monoclinic MoTa$_2$VO$_8$ (molybdenum tantalum vanadium oxide) in Cm
functional: PBE
shortest center-to-vertex distance in the Mo coordination polyhedron: 1.776 angstrom
largest Mo–ligand distance in the first coordination shell: 1.776 angstrom

MoSe$_2$ (molybdenum selenide), two-dimensional crystal, +2.25% in-plane biaxial strain
functional: MS2
conduction band minimum below the vacuum level: 4.30 eV

tetragonal Lu$_2$ScAlO$_6$ (lutetium scandium aluminum oxide) in I4/m
functional: r2SCAN+rVV10
average electron effective mass: 0.89 m₀

monoclinic Ni$_4$SiGe$_3$ in Pm, (100) in-plane biaxial strain of -2.4%
functional: r2SCAN
volume per atom: 12.6 Å³ per atom

rhombohedral GeSb$_2$Se$_4$ in R-3m
functional: PET-OMAD-S (machine-learned potential)
remark: doubtful: it includes the strain energy of another functional's geometry
formation energy per atom: -0.04 eV/atom

trigonal BaNbAsO$_6$ in P312
functional: MACE-MPA-0 (machine-learned potential)
volume per atom: 15.4 Å³ per atom

tetragonal TiVO$_4$ (titanium vanadium oxide) in I-4m2
functional: r2SCAN
DOS near E$_F$ (about ±0.2 eV): 0.504 states/eV per atom
spin polarisation of the electronic states near the Fermi level: 99.91 %
maximum local spin moment: 1.032 μB

rhombohedral LaLuAl$_2$O$_6$ (lanthanum lutetium aluminum oxide) in R32, (0001) in-plane biaxial strain of -1.2%
functional: PBE
computed minimum direct band gap: 4.912 eV

orthorhombic Li$_4$GeO$_4$ in Cmcm
functional: PBEsol
computed bandgap energy: 4.22 eV

rhombohedral ZnFe$_2$HfO$_6$ (zinc iron hafnium oxide) in R3, under +2.25% shear between [0001] and [11-20]
functional: PBE0
computed minimum direct band gap: 4.402 eV

rhombohedral LuNbC$_2$ (lutetium niobium carbide) in R-3m
functional: PBE
remark: doubtful: it includes the strain energy of another functional's geometry
formation energy per atom: -0.59 eV/atom

Y3Ni13B2 in P6/mmm, +1.5% biaxial strain in the (0001) plane
functional: PBE
DOS near E$_F$ (about ±0.4 eV): 0.799 states/eV per atom
spin polarisation of the electronic states near the Fermi level: -14.51 %
maximum local spin moment: 0.252 μB